4H-SiC (P63mc), C on Si's site next to interstitial C, 4H polytype, charge -1, spin 1/2, on the quasi-cubic site of Si, about Cs symmetry
functional: hybrid DFT (HSE06)
net spin on all the C atoms: 0.78 electrons
net spin on all the Si atoms: 0.22 electrons